DFT results

PbMnCl6 (R-3) by r2SCAN+U -> E_f -1.1 eV per atom